Within SevenNet-0 (machine-learned potential), Sr₃PdP₄ (Immm) is found to have a shear modulus (Hill average) of 22.26 GPa, a Young's modulus (Hill average) of 59.06 GPa, a Poisson's ratio (Hill average) of 0.327, a longitudinal speed of sound in a polycrystal of 4.583 km/s, a transverse speed of sound in a polycrystal of 2.325 km/s and an elastic Debye temperature of 265.8 K.

Within SevenNet-l3i5 (machine-learned potential), Ta11Nb (Cmmm) is found to have a shear modulus (Hill average) of 19.89 GPa, a Young's modulus (Hill average) of 57.70 GPa, a Poisson's ratio (Hill average) of 0.451, a longitudinal speed of sound in a polycrystal of 3.749 km/s, a transverse speed of sound in a polycrystal of 1.124 km/s and an elastic Debye temperature of 144.7 K.

Within MACE-MPA-0 (machine-learned potential), BaNiGe₂ (R3̄m) is found to have a shear modulus (Hill average) of 31.61 GPa, a Young's modulus (Hill average) of 80.99 GPa, an elastic constant C11 of 120.6 GPa, an elastic constant C12 of 41.92 GPa, an elastic constant C13 of 35.30 GPa and an elastic constant C33 of 94.38 GPa.

ordered Sc₀.₄Ga₀.₂Al₀.₄N (R3̄m) was studied in PET-MAD-S 1.6 (machine-learned potential), where its shear modulus (Hill average) equals 151.4 GPa, its Young's modulus (Hill average) equals 371.8 GPa, its elastic constant C11 equals 474.6 GPa, its elastic constant C12 equals 134.0 GPa, its elastic constant C13 equals 78.11 GPa and its elastic constant C33 equals 516.5 GPa.

HfSnZnN (Cmcm) was studied in PET-OMAD-S (machine-learned potential), where its shear modulus (Hill average) equals 26.09 GPa, its Young's modulus (Hill average) equals 69.36 GPa, its highest zone-centre vibration of the computed cell equals 560.0 cm⁻¹, its Poisson's ratio (Hill average) equals 0.330, its longitudinal speed of sound in a polycrystal equals 3.416 km/s and its transverse speed of sound in a polycrystal equals 1.723 km/s.

Within PET-MAD-S 1.6+D3(BJ) (machine-learned potential), ordered BaAgAs₀.₅Sb₀.₅ (P6̄m2) is found to have a shear modulus (Hill average) of 31.83 GPa, a Young's modulus (Hill average) of 78.18 GPa, an elastic constant C11 of 103.9 GPa, an elastic constant C12 of 32.87 GPa, an elastic constant C13 of 25.36 GPa and an elastic constant C33 of 67.67 GPa.

Ti3NbSi2 (Fmm2) was studied in PET-OMat-S (machine-learned potential), where its shear modulus (Hill average) equals 93.49 GPa, its Young's modulus (Hill average) equals 232.8 GPa, its highest zone-centre vibration of the computed cell equals 428.7 cm⁻¹, its energy of mixing from Ti2Si and Nb2Si in the I4/mcm structure equals -9.029 meV/atom, its Poisson's ratio (Hill average) equals 0.245 and its longitudinal speed of sound in a polycrystal equals 7.355 km/s.

ordered Hg₀.₇₅Cd₀.₂₅Se₀.₃₇₅S₀.₁₂₅Te₀.₅ (Pm) was studied in PET-OMat-S (machine-learned potential), where its shear modulus (Hill average) equals 13.62 GPa, its Young's modulus (Hill average) equals 36.44 GPa, its highest zone-centre vibration of the computed cell equals 219.7 cm⁻¹, its energy of mixing from Hg3CdSe2Te2 and Hg3CdS2Te2 in the R3m structure equals -2.713 meV/atom, its Poisson's ratio (Hill average) equals 0.337 and its longitudinal speed of sound in a polycrystal equals 2.832 km/s.